First-principles data

[r²SCAN] Sr₃Ge₂Si₂ (C2/m): wavelength (dip in reflectance) = 580 nm, reflectance (dip in reflectance) = 38 %
[r²SCAN] Sc₆Ru₅Cu (Immm): reflectance (450 nm) = 39 %, reflectance (550 nm) = 44 %, reflectance (633 nm) = 45 %, reflectance (650 nm) = 46 %
[r2SCAN+rVV10] K₃Ce₃MgSe₈ (R3̄m): site moments (Ce) = 0.42 μB
[r²SCAN] YMg₄Cu (Pmma): field gradient Vzz (Y) = 4.24 ×10²¹ V/m², field gradient's asymmetry (Y) = 0.45, field gradient Vzz (Cu) = 0.76 ×10²¹ V/m², field gradient's asymmetry (Cu) = 0.52, quadrupole coupling size (Cu) = 4.04 MHz, highest NQR line (Cu) = 2.11 MHz
[r2SCAN+rVV10] Rb₂K₂CdAs₂ (R3̄m): nearest neighbours (Cd–As) = 2.48 Å, nearest neighbours (K–As) = 3.25 Å, nearest neighbours (Rb–As) = 3.54 Å
[r²SCAN] Sr2Cu2O5 (Ima2): volume = 13 Å³ per atom
[r²SCAN] CaPdAu₂ (P4/mmm): energy of formation = -0.6 eV per atom
[r2SCAN+rVV10] Na₂AgPaBr₈ (P2/m): distance to the next valence band = 0.34 eV